Calculated properties

Task: estimate the TASK on r2SCAN geometries result for SiGe (F-43m) at a substitutional Sb doping level of 3.7×10²⁰ cm⁻³ (Si-site dopant fraction x = 1.56%) (ordered alloy, periodic array of neutral dopants, at the undoped r2SCAN lattice, no spin-orbit coupling) (remark: not checked against measurements).
Answer: doped-to-undoped band velocity ratio at the Fermi surface, corrected for supercell band folding 0.99, retained spectral weight (unfolded band, Fermi surface) 96 %, contribution of antimony orbitals to the band on the Fermi surface (FS) 3.6 % and projected weight of the undoped band on the atom to be replaced, at the Fermi surface 0.7 %

Task: estimate the ωB97M-V//PBE0-D3(BJ) result for the gas-phase reaction Hf(OtBu)4 → Hf(OH)(OtBu)3 + Me2C=CH2 (remark: not checked against measurements).
Answer: enthalpy of activation at 298 K (one step) 251.5 kJ/mol, one-step Gibbs energy of the transition state relative to the reactants at 298 K and 1 bar 258 kJ/mol, one-step Gibbs energy of the transition state relative to the reactants at 500 K and 1 bar 261 kJ/mol and one-step Gibbs energy of the transition state relative to the reactants at 700 K and 1 bar 265 kJ/mol

Q: What does r2SCAN+rVV10 give for one Pt adatom on free-standing monolayer 1H-MoS2 with two S vacancies, one per face at the closest possible separation, under 6% biaxial tensile strain (at its deepest site) (remark: the spin state depends on the k-mesh)?
A: The Hirshfeld magnetic moment of Pt is 0.02 μB and the spin moment of the whole cell (N↑ − N↓) is 2 μB.

Q: What does r2SCAN-D4//PBE0-D3(BJ) give for the gas-phase reaction TaCl3(NH2)2 → TaCl2(NH2)2 + Cl?
A: The enthalpy of bond dissociation at 298 K is 403.1 kJ/mol.

Task: estimate the transition-state theory on r2SCAN+rVV10 result for the reaction Hf(NEtMe)4 → Hf(NEtMe)3* + NEtMe* (Hf(NEtMe)4 = tetrakis(ethylmethylamido)hafnium) at a full inhibitor layer of acetylacetone (enol) (bound by Hacac → C5H7O2* + ½ H2; 2.7 per nm²) on bare W(110) (1.48 nm² cell, gas at 10 Pa) (remark: not checked against measurements; from a constrained structure, not a true saddle; with estimated vibrations).
Answer: lg(A/s⁻¹) for the forward reaction of the adsorbed reactant, T = 250 °C 9.6 and base-10 logarithm of the unimolecular rate constant from the adsorbed state in s⁻¹ at 250 °C -51.9

Q: What does HSE06 (partly with r2SCAN force constants) + T-matrix and Boltzmann transport give for substitutional W on the B site in cubic boron phosphide (charge -1, no free-carrier scattering, 1e20 defects/cm³) (remark: the same calculation in r2SCAN missed its lab check on dopants that give free carriers; from a small supercell, whose images affect the defect strongly)?
A: The mode-averaged phonon-defect scattering rate at 1.5 THz with only the interatomic force constants (IFCs) perturbed is 0.094 ns⁻¹, the mode-averaged phonon-defect scattering rate at 2 THz with only the interatomic force constants (IFCs) perturbed is 0.30 ns⁻¹, the mode-averaged phonon-defect scattering rate at 3 THz with only the interatomic force constants (IFCs) perturbed is 1.6 ns⁻¹, the mode-averaged phonon-defect scattering rate at 4 THz with only the interatomic force constants (IFCs) perturbed is 5.5 ns⁻¹, the mode-averaged phonon-defect scattering rate at 6 THz with only the interatomic force constants (IFCs) perturbed is 110 ns⁻¹ and the mode-averaged phonon-defect scattering rate at 8 THz with only the interatomic force constants (IFCs) perturbed is 190 ns⁻¹.

Task: estimate the DFT-r2SCAN result for Cu on Ru's site in amorphous Ru50Ti50 (mean over sites) (remark: this method missed its lab check; a learned potential made the glass; sites were chosen for an easy hop of the host's atom).
Answer: vacancy-assisted diffusion activation energy measured from the Ru self-diffusion value (difference of migration barriers, less the binding to the vacancy) -0.09 eV

Q: What does DD-RSH-CAM give for substitutional B on the Y site in YAl3N4 (Cm, #8) (an ordered alloy)?
A: The maximum stable charge state is 2 e and the lowest thermodynamically stable charge state is 0.00 e.

Task: estimate the r2SCAN on r2SCAN+rVV10 geometries result for a C atom (in C2H4O; bonded to 3 H and C) of reacted MeCHO (inserted into a surface Si-N bond) on amorphous Si3N4 with areal densities of 4.3 × 10¹⁴ NH2/cm² and 4.3 × 10¹⁴ NH/cm² (coverage 0.86 per nm²) (remark: one small patch, and a learned potential made the glass; the surface is metastable, as it has a lower form; other products may be lower).
Answer: ground-state Bader charge of C 0.03 e, QTAIM charge of C in the presence of the core hole, including the hole's charge -1.13 e and Bader electron gain ΔN of the adsorbate in response to core ionization (overestimates the transferred charge) 0.24

Task: estimate the r2SCAN+rVV10 result for SiCl2 adsorbate on non-crystalline Al2O3 with an areal density of 7.2 OH groups per nm² (coverage 0.90 per nm², intact) (remark: one small patch, and a learned potential made the glass; the surface is metastable, as it has a lower form; at best metastable, as a reacted form is lower in r2SCAN+rVV10; a bond of the surface opens).
Answer: surface distortion energy 0.40 eV, E(adsorbate in adsorbed geometry) − E(relaxed free adsorbate) 0.13 eV, adsorbate-surface interaction energy relative to the deformed fragments -2.48 eV, non-local van der Waals contribution to the adsorption energy -0.31 eV, adsorption-induced change in zero-point energy 0.04 eV and highest harmonic wavenumber of the adsorbate 478 1/cm

Q: What does harmonic transition-state theory on r2SCAN+rVV10//rev-vdW-DF2 give for the dissociation step *Al(C2H5)3 → *Al(C2H5)2 + *C2H5 on the (110) facet of CoAl terminated by both Al and Co (remark: the same calculation in rev-vdW-DF2 missed its lab check on barriers; no saddle, as the path falls straight to the products; the slab's lower magnetic state isn't used)?
A: The log10 k_fwd (s⁻¹) at 200 °C is 13.0, the log10 k_fwd (s⁻¹) at 300 °C is 13.1, the log10 k_fwd (s⁻¹) at 400 °C is 13.1, the 300 °C reverse rate constant per site at unit coverages, log10(k/s⁻¹) is 5.7 and the log10 of the reactive sticking coefficient at 300 °C is 0.0.

Task: estimate the r2SCAN+rVV10 result for lone zirconium adatom on suspended monolayer graphene with a subnanometre one-ring pore (six C atoms removed) whose 6 edge atoms are each capped by one hydrogen atom (where it lands, in a periodic sheet of 72 atoms).
Answer: work function of the atom-bearing side 3.57 eV